| crystal | symmetry | system | functional | remark | computed VBM–CBM gap [eV] | experiment |
|---|---|---|---|---|---|---|
| C8H4P2 | P21/c | - | r²SCAN+D4 | - | 2.22 | - |
| Al5N2As3 | R3m | on the lattice of Ga5N2As3 | hybrid DFT (HSE06) | - | 0.00 | - |
| HfTi2S4Se2 | Cm | - | DFT (r2SCAN) | - | 0.24 | - |
| Mo3Ta5N8 | Amm2 | - | DFT (r2SCAN) | - | 0.00 | - |
| Sc2Cu2GeSiSb2 | P-4m2 | - | r²SCAN+SOC | - | 0.00 | - |
| SnPdAg2 | P21/m | +1.5% shear strain between [010] and [100] | DFT (r2SCAN) | - | 0.00 | - |
| Sn3Sr8GeP8 | P1 | - | hybrid DFT (HSE06) | - | 1.08 | - |
| ordered Ba0.25Sr0.75O2 | Fmmm | - | GW (G₀W₀@r²SCAN) | - | 5.03 | - |
| PtPd2Zn6 | C2/m | -2.25% biaxial strain in the (001) plane, other dimensions held | hybrid DFT (HSE06) | - | 0.00 | - |
| Bi5Ir5Ta4 | I-4 | - | revM11 | - | 5.33 | - |
| MgCd3S2TeSe | Pm | on the lattice of MgZn3S2TeSe | HSEsol | - | 1.76 | - |
| Cd2Be4Se3Te3 | P3m1 | - | hybrid DFT (HSE06) | - | 1.28 | - |
| ZnPt2Ge2 | P-3m1 | at 8 GPa | vdW-DF3-opt2 | - | 0.00 | - |
| HfMg2GeO6 | R3 | R3 order with 23% unlike pairs | DFT (PBEsol) | - | 3.70 | - |
| PbAg8 | I4/mmm | - | hybrid DFT (HSE06) | - | 0.00 | - |
| Mg4MnCd3S4Te4 | Cm | +4.5% uniaxial strain along [010], other dimensions held | TASK | - | 2.67 | - |
| trirutile-type lithium hexafluorotitanate | - | +2.4% biaxial strain in the (100) plane | HSE12 | doubtful: the cell may not be fully relaxed | 7.35 | - |
| CdSnO3 (cadmium metastannate) | R-3 | on the lattice of MgSnO3 | SOGGA11 | - | 2.36 | unstrained CdSnO3 (ilmenite, R-3): band gap 3.07 eV |
| AgAu7CuSn2 | Cm | -1.5% uniaxial strain along [100] | DFT (r2SCAN) | - | 0.00 | - |
| SnMg6O8 | Fm-3m | -1.5% biaxial strain in the (001) plane | hybrid DFT (HSE06) | - | 5.63 | - |
| Zr2RhNiCu2In2 | P-4m2 | - | DFT (r2SCAN) | - | 0.00 | - |
| C24H15F6O8PSe8 | P-1 | - | HSE06+D3(BJ) | - | 0.15 | - |
| C8O4Te2 | Pnnm | +2% biaxial strain in the (001) plane | PBEsol+D3(BJ) | - | 1.03 | - |
| Pd3MgNb6 | Amm2 | - | hybrid DFT (HSE06) | - | 0.00 | - |